First-principles data

compound, symmetry, case, method, remark, result
WMo2S6, -, sheet, GAM, -, electron affinity 4.1 eV
YFe2Ge2, I4/mmm, -, HISS, "doubtful: the run may have ended in a false, metastable or unconverged electronic or spin state", density of states within about 0.2 eV of the Fermi level 0.230 states/eV per atom; spin polarisation near the Fermi level 0.95 %; largest spin moment on one atom 1.497 μB
Y2InP, R-3m, "(11-20) surface, 7.7 Å film", SevenNet-0 (machine-learned potential), -, surface energy 1.0 J/m²
TaVMoRu, P4mm, "neutral V-on-Ru antisite, 32-atom cell", r2SCAN+SOC, -, density of states within about 0.4 eV of the Fermi level 0.551 states/eV per atom
CaAuBiSe3, P21/m, "(010) facet, 6.0 Å thick film", HSE06 hybrid DFT, -, electron affinity 2.9 eV
LiAlSi2O6, C222, "neutral O vacancy (3-fold site), 40 atoms per supercell, pure elements as reference", DFT (PBEsol), -, formation energy 5.9 eV
BaSrTa2O7, Immm, "F substituting for O (site 4 of 5), 1 in 28", SevenNet-0 (machine-learned potential), -, substitution energy 0.0 eV
HfPd2Cu, I4/mmm, "(100) facet, 3.9 Å thick film", HSE06 hybrid DFT, doubtful: it includes the strain energy of another functional's geometry, surface energy 2.0 J/m²
Hg2SSe, I-42d, "(110) facet, 8.5 Å thick film", HSE06 hybrid DFT, -, computed smallest direct gap 1.391 eV
Mg2FeCo3, R-3m, "Ga incorporated on the Co sublattice, 1-in-12 replacement", r2SCAN meta-GGA, doubtful: it includes the strain energy of another functional's geometry, substitution energy -0.6 eV
Ca8Y, I4/mmm, -, r2SCAN+SOC, -, density of states within about 0.2 eV of the Fermi level 1.198 states/eV per atom
HfZr5GaSb2, Amm2, -, HSE06 hybrid DFT, -, density of states within about 0.4 eV of the Fermi level 0.307 states/eV per atom